When AlGa3Se3S2 (Cm, monoclinic) is calculated with GGA-PBEsol, the heat of formation is -0.60 eV per atom.

We ran PET-OMAD-S (machine-learned potential) on Li3Ag6Au2 (C2/m, monoclinic) and found that its heat of formation is -0.21 eV per atom.

We ran r²SCAN on TaMn2Cr3 (Amm2, orthorhombic) and found that its heat of formation is 0.27 eV per atom.

We ran mBEEF on Mg5VO6 (C2/m, monoclinic) (remark: doubtful: it includes the strain energy of another functional's geometry) and found that its heat of formation is -2.87 eV per atom.